{"formula": "amorphous Ta3N5", "case": "one He atom, at one cell's lowest site, centred 2.6 Å from the nearest atom of the undisturbed glass, closest contact He to N 2.61 Å", "xc": "r2SCAN on r2SCAN+rVV10 geometries", "remark": "not checked against measurements; a learned potential made the glass", "incorporation energy E_inc (free-gas reference, negative means bound) [eV]": 0.19}
{"formula": "SiH3SiH2SiH2 adsorbed on Ni/Si-terminated NiSi(111) precovered with 1.9 (EtCp) per nm²", "case": "1.54 nm² cell", "xc": "optB88-vdW//rev-vdW-DF2", "remark": "the same calculation in rev-vdW-DF2 missed its lab check on clean surfaces; the clean surface's cell may differ in width", "weakening of adsorption relative to the clean surface (positive if weaker) [eV]": -0.18}
{"formula": "the gas-phase ligand exchange SiHCl(CH3)2 + BH3 → SiH2ClCH3 + BH2CH3", "xc": "PBE0-D3(BJ)//ωB97X-D3(BJ)", "remark": "not checked against measurements", "enthalpy of activation at 298 K (singlet pathway, from separated reactants) [kJ/mol]": 29.1}
{"formula": "gas-phase dissociative electron attachment e⁻ + SbMe2(OiPr) → SbMe(OiPr) + CH3⁻", "xc": "ωB97M-V//ωB97X-D3(BJ)", "remark": "not checked against measurements", "thermochemical reaction threshold ΔE(0 K) [eV]": 2.46}
{"formula": "gaseous ReI3", "case": "name: rhenium triiodide", "xc": "G0W0@ωB97X-D3(BJ)//ωB97X-D3(BJ)", "remark": "not checked against measurements", "ionization energy of occupied level 19, counted from the highest, degenerate levels grouped [eV]": 12.5, "ionization energy of occupied level 20, counted from the highest, degenerate levels grouped [eV]": 13.1, "ionization energy of occupied level 21, counted from the highest, degenerate levels grouped [eV]": 21.0, "ionization energy of occupied level 22, counted from the highest, degenerate levels grouped [eV]": 21.5}
{"formula": "β-Si3N4 (0001) with surface densities of 6.0 nm⁻² for NH2 and 6.0 nm⁻² for NH", "case": "Cl atom (in a molecule with no bond to the surface; bonded to Cl) of intact adsorbed Cl2, coverage 0.67 per nm²", "xc": "r2SCAN on r2SCAN+rVV10 geometries", "remark": "less sure, as electrons probably drifted into a level that the hole pulls down; a charge-transfer final state, so the main line may lie higher", "final-state Bader charge of Cl, including the core-hole charge [e]": 0.16, "Bader electrons gained by the adsorbate upon core-hole creation (overestimates the charge transfer)": 0.50}
{"formula": "hydroxylated α-Al2O3(0001), with 15.3 bridging OH per nm²", "case": "reaction O-H* + TiI4 → O-TiI3* + HI (first ligand exchange), 1.37 nm² cell", "xc": "r2SCAN+rVV10", "zero-point correction to the barrier height measured from the adsorbed reactants [eV]": -0.04, "ZPE correction to the TS energy (relative to separated reactants) [eV]": -0.03, "ZPE correction to the pre-reaction adsorption energy [eV]": 0.01, "ZPE correction to the reaction energy from separated reactants to separated products [eV]": -0.18}
{"formula": "reaction CH3CH2I* → C2H5* + I* on Rh(111) precovered with 1.3 hfac per nm²", "case": "1.57 nm² cell, hfac: hexafluoroacetylacetonate", "xc": "rev-vdW-DF2", "remark": "this method missed its lab check on clean surfaces' barriers; any barrier to entering the layer is left out; further bonds break past the saddle", "transition-state energy relative to the gas-phase reactant [eV]": -1.31}
{"formula": "4H-SiC", "sg": "P63mc", "case": "interstitial F, 4H polytype, charge +1, no free-carrier scattering, 1e20 defects/cm³, averaged over directions", "xc": "PBEsol (partly with r2SCAN force constants) + T-matrix and Boltzmann transport", "remark": "the same calculation in r2SCAN missed its lab check on dopants that give free carriers; the defect's scattering is probably a little low; rough, as an atom is too loosely held to be harmonic", "LTC at room temperature with the defect modelled as massless and altering only the interatomic force constants [W/m·K]": 259}
{"formula": "ZnInGaO4", "sg": "R3m", "case": "Pt on Zn's site, ordered model, charge +2, 2 unpaired electrons, no free-carrier scattering, 1e20 defects/cm³", "xc": "HSE06 (partly with r2SCAN force constants) + T-matrix and Boltzmann transport", "remark": "the same calculation in r2SCAN missed its lab check on dopants that give free carriers; the defect's scattering is probably a little low; leaves out scattering by the defect's spin or reorientation; the real, disordered material conducts heat much less well", "mean phonon relaxation rate due to defect scattering at 0.5 THz [ns⁻¹]": 0.11, "mean phonon relaxation rate due to defect scattering at 1 THz [ns⁻¹]": 4.4}
{"formula": "pristine (111) facet of Ag", "case": "ordered monolayer of the carboxylic acid C12H22O2 (R-COOH → RCOO* + ½ H2, R = undec-10-enyl)", "xc": "BEEF-vdW on rev-vdW-DF2 geometries", "remark": "this kind of calculation missed its lab check", "surface coverage that minimizes the energy per molecule (out of 3.97, 4.63 and 5.56) [molecules/nm²]": 3.97}
{"formula": "GaN(0001) with 3 F per 4 outermost Ga atoms", "case": "ligand transfer F* + AlCl(CH3)2 → CH3* + AlFCl(CH3), which hands CH3 to a top Ga atom (originally bonded to 3 N and 3 F), 1.40 nm² cell", "xc": "rev-vdW-DF2//r2SCAN+rVV10", "remark": "not checked against measurements; other bonds change too; the polar slab has an unscreened field", "adsorption energy of the unreacted molecule (negative = exothermic) [eV]": -2.66, "ΔE_r from isolated reactants to desorbed products [eV]": -0.85, "E_des of the gaseous product [eV]": 3.08}
{"formula": "reaction Ir(EtCp)(CO)2* → Ir(cyclo[C(CHCH3)CHCHCHCH])(CO)2* + H* on Ir(111) precovered with 1.9 (EtCp) per nm²", "case": "1.61 nm² cell", "xc": "harmonic transition-state theory on RPBE//rev-vdW-DF2", "remark": "may be too fast, as any rise to the separated fragments isn't counted", "log10 γ (reaction probability per gas-phase collision with the surface, no blocking by the layer, 300 °C)": -11.5}
{"formula": "CaTiO3 perovskite with 2 Na on Ca sites and 1 oxygen vacancy per 8 f.u.", "case": "lowest arrangement found, stress-free, space group P1, pseudocubic axes a ≤ b ≤ c", "xc": "r2SCAN+rVV10", "remark": "this method missed its lab check; the perovskite cell's tilts and polarity may come from its cation order; the cell is polar, so this may be a frozen ferroelectric's response; its force constants are noisier than usual", "soft-mode frequency along the a axis [cm^-1]": 91, "soft-mode frequency along the b axis [cm^-1]": 232, "soft-mode frequency (E ∥ c) [cm^-1]": 58, "soft-mode fraction of the ionic dielectric constant along a": 0.15, "ratio of the soft-mode dielectric strength to the ionic permittivity along b": 0.16, "fractional soft-mode contribution to ε_ion along c": 0.22}
{"formula": "one Se atom on free-standing monolayer 1H-WSe2 with two Se vacancies, one in each face and as close as they can be", "case": "at the transition state for passing through", "xc": "rev-vdW-DF2 on r2SCAN+rVV10 geometries", "remark": "bonds of the sheet break open; changing places with one of the sheet's atoms may be far easier", "net spin magnetic moment μ_s [μB]": 2}
{"formula": "AsGa", "case": "O–Sn defect pair (O_As–Sn_Ga), charge 0, atom: O with 3 Ga at 2.00 Å, part of the defect", "xc": "r2SCAN ΔSCF", "remark": "such values missed their lab check; one k-point can split like atoms by about 0.3 eV", "O 1s core-level shift with respect to O_As in the +1 charge state [eV]": -0.57, "initial-state component of the O 1s XPS chemical shift, referenced to oxygen substituting for arsenic in the +1 charge state [eV]": -0.59, "final-state component of the O 1s CLS (vs. O_As with q = +1) [eV]": 0.02}
{"formula": "R3m InGaZnO4 with 11.1% of the Zn atoms replaced by Re (1.4×10²¹ cm⁻³)", "case": "crystal with Ga and Zn in separate layers, periodic array of neutral dopants, at the undoped r2SCAN lattice, site symmetry 1, no spin-orbit coupling", "xc": "LAK on r2SCAN geometries", "remark": "not checked against measurements; another form is close in energy, and other methods may prefer it", "Fermi energy above the conduction band edge for jellium doping of the pure host to the same electron density [eV]": 1.312}
{"formula": "chd adsorbed on Mo/Si-terminated tetragonal MoSi2(110)", "case": "chd: 1,3-cyclohexadiene", "xc": "rev-vdW-DF2", "change in zero-point energy upon adsorption [eV]": 0, "adsorbate net charge from Bader charge analysis [e]": -1.40, "work-function difference between the surface with and without the adsorbate, one adsorbate per 1.25 nm² [eV]": -0.47, "wavenumber of the stiffest harmonic adsorbate mode [cm^-1]": 3054}
{"formula": "β-Ga2O3", "case": "Be–In defect pair (Be_Ga–In_Ga), charge 0, spin 1/2, on the Ga site with 4 O at a mean 1.84 Å and the Ga site with 6 O at a mean 2.00 Å, about C1 symmetry, nucleus: Be with 4 O at 1.61 to 1.84 Å, part of the defect, 1.84 Å from the atom with the most spin", "xc": "r2SCAN on HSE06 geometries", "⁹Be Fermi contact parameter [MHz]": 3.45, "⁹Be dipolar HFC constant A_dip (A∥ = A_iso + 2A_dip) [MHz]": -0.99, "⁹Be nuclear quadrupolar coupling constant C_Q [MHz]": 0.94, "Voronoi spin population of the atom [electrons]": -0.009}
{"formula": "elementary step Zr(CH3C(CH2)CH3)F3* → ZrF3* + CH3C(CH2)CH3* on Al-terminated D0_23 ZrAl3(110)", "xc": "harmonic transition-state theory on RPBE//rev-vdW-DF2", "decadic logarithm of the forward rate coefficient in s⁻¹ at 200 °C": -1.1, "decadic logarithm of the forward rate coefficient in s⁻¹ at 300 °C": 1.4, "decadic logarithm of the forward rate coefficient in s⁻¹ at 400 °C": 3.1, "log10 of the site-normalized backward rate constant in s⁻¹ at unit coverages, 300 °C": 4.7}
{"formula": "amorphous In-Ga-Zn oxide (In:Ga:Zn = 2:1:3)", "case": "O atom (bonded to 2 In and 2 Zn; 3.08 Å from the defect) at interstitial H (charge -1; as H on metal; nearest metals In at 1.9 Å, In at 2.0 Å, In at 3.0 Å, Zn at 3.5 Å and Zn at 3.6 Å)", "xc": "LAK on r2SCAN geometries", "remark": "such values missed their lab check; a learned potential made the glass; usually not the lowest form at this charge; includes a lasting rearrangement of the glass", "NQCC C_Q for ¹⁷O [MHz]": 2.66}
{"formula": "bare (111) face of Cu2O", "case": "Si atom (in SiH3; bonded to 3 H, and to O and 2 Cu of the surface) of reacted Si2H6 (split into SiH3 (on Cu and O) and SiH3 (on Cu)), coverage 0.81 per nm²", "xc": "PBEsol ΔSCF on r2SCAN+rVV10 geometries", "remark": "its lab check passed, but had no case like this; another termination may be more stable; the surface is metastable, as it has a lower form; includes a rearrangement of the slab; other products may be lower", "Si 2p3/2 core-level binding energy (CLBE, from the surface's pre-adsorption vacuum level, aligned to one measured peak) [eV]": 106.55}
{"formula": "substitutional H on an O site in a-In2O3 (150-atom supercells)", "case": "mean over sites, Fermi level at the conduction band minimum, against ½O2 and ½H2", "xc": "DFT-HSE06", "remark": "a learned potential made the glass; not checked against measurements; some of its traps are shallow in r2SCAN, and may ionise in a larger cell", "energy required to form the defect in charge state -1 [eV]": 5.03}
{"formula": "interstitial O near the monoclinic HfO2(001)/amorphous SiO2 interface", "case": "2.2 Å into the monoclinic HfO2 from interface 1, bonded to 2 Hf + 1 O at charge +2, bonded to 2 Hf + 1 Si at charge -2", "xc": "DFT-HSE06", "remark": "one site in one model; the defect moves or rebonds away from this site; its depth differs with its charge", "net spin moment of the cell at charge -1 [μB]": 1, "nearest-neighbor distance of the O atom, to Si, charge state -1 [angstrom]": 1.600, "partial charge of the oxygen atom from intrinsic atomic orbitals, charge state -1 [e]": -0.88, "maximum Hirshfeld spin moment on a single atom (O), charge state -1 [μB]": 0.53}
{"formula": "vitreous TiSi2O6", "case": "one NH3 molecule, at one cell's lowest site, centred 2.3 Å from the nearest atom of the undisturbed glass, closest contact H to O 1.78 Å, at rest", "xc": "r2SCAN+rVV10", "remark": "a learned potential made the glass; bonds of the glass change; counted from a lower form of the glass", "harmonic vibrational frequency of the guest's highest mode with the glass atoms frozen [cm^-1]": 3520, "2nd highest harmonic frequency from the guest-only partial Hessian [cm^-1]": 3440, "3rd highest harmonic frequency of the guest (host atoms fixed) [cm^-1]": 3330, "4th highest harmonic vibrational wavenumber of the guest in the rigid glass [cm^-1]": 1640, "5th highest harmonic vibrational wavenumber of the guest in the rigid glass [cm^-1]": 1610, "6th highest harmonic vibrational wavenumber of the guest in the rigid glass [cm^-1]": 1300}
{"formula": "InAlP2", "sg": "P-4m2", "case": "As on P's site", "xc": "DFT-r2SCAN", "Q_Bader(As), q = 0 [e]": -1.48}
{"formula": "SiH3 adsorbed on the Co/Si-terminated (100) surface of CoSi at an acetylacetonate precoverage of 2.6 nm⁻²", "case": "1.56 nm² cell, acac: acetylacetonate", "xc": "rev-vdW-DF2", "remark": "this method missed its lab check on clean surfaces; the clean surface's cell may differ in width", "weakening of adsorption relative to the clean surface (positive if weaker) [eV]": 0.86}
{"formula": "amorphous In-Ga-Zn-O (In:Ga:Zn = 3:2:1)", "case": "O atom (bonded to 1 In, 1 Ga and 1 Zn; 2.70 Å from the defect) at an O vacancy holding one H (charge +1; as H on metal; the missing O was bonded to 1 In, 2 Ga and 1 Zn; nearest metals Ga at 1.8 Å, In at 2.0 Å, Ga at 2.6 Å, Zn at 3.1 Å and Ga at 3.2 Å)", "xc": "DFT-r2SCAN", "remark": "not checked against measurements; a learned potential made the glass; without the cell's charged background, about 0.2 eV higher per unit of positive charge; with the core hole its sign may differ", "O 1s binding energy shift without final-state effects, relative to the O average in the defect-free film [eV]": -0.38, "O 1s binding energy shift in the initial-state approximation, relative to the same atom without the defect [eV]": -0.01}
{"formula": "pristine (0001) facet of Ti", "case": "ordered monolayer of the phosphonic acid C10H6F17O3P (R-PO(OH)2 → RPO3H* + ½ H2, R = 1H,1H,2H,2H-perfluorodecyl)", "xc": "BEEF-vdW on rev-vdW-DF2 geometries", "remark": "not checked against measurements; r2SCAN+rVV10's magnetism here may be an artefact; a small difference, which magnifies errors; at one density or more, a packing with broken molecules is lower, so the layer may not last; at one density or more, without spin, though the layer may be magnetic; at one density or more, a packing that reacted further is lower, so the layer may not last", "differential reaction energy per molecule from 2.69 to 3.37 molecules/nm² (negative = favorable) [eV]": -4.3}
{"formula": "short-circuited capacitor of tetragonal P4mm KNbO3(001) with Co-terminated CoAl(001) electrodes", "case": "16 cation planes thick, ending in NbO2 below and KO above, CsCl-type CoAl strained to fit the film, abrupt single-domain model", "xc": "r2SCAN+rVV10", "remark": "not checked against measurements", "minimum in-plane principal strain applied to the electrode to match the film (positive for tension) [%]": -0.3, "first principal strain ε_1 of the electrode lattice-matched to the film (tension positive) [%]": -0.3}
{"formula": "clean cubic TaN(100) in a distorted geometry", "case": "C atom (bonded to F and 2 C, and to Ta of the surface) of intact adsorbed hexafluorobutadiene, coverage 0.65 per nm²", "xc": "PBEsol ΔSCF on r2SCAN+rVV10 geometries", "remark": "its lab check passed, but had no case like this; the thin slab distorts; the surface is metastable, as it has a lower form; the slab is probably too thin, so it may be 0.4 eV off; at best metastable, as a reacted form is lower", "C 1s BE (vs. E_F, one-point calibration to experiment) [eV]": 286.89}
{"formula": "gaseous Sb(SiMe3)3", "case": "name: tris(trimethylsilyl)antimony", "xc": "binary-encounter-Bethe (BEB) theory on G0W0 levels//ωB97X-D3(BJ)", "remark": "not checked against measurements", "electron energy at the ionization cross section maximum [eV]": 64}